Simulation summary

HSE06 run on aluminium nitride, C_N–Ca_Al center, charge -1, spin 1/2, about C3v symmetry, nucleus: Al with 4 N at 1.87 to 1.89 Å, 4.16 Å from the atom with the most spin, mean of 6 alike (remark: the isotropic part lacks core polarization) finished: principal ²⁷Al hyperfine value (smallest in size) = 0.32 MHz, principal ²⁷Al hyperfine value (middle in size) = 0.75 MHz, principal ²⁷Al hyperfine value (largest in size) = 1.95 MHz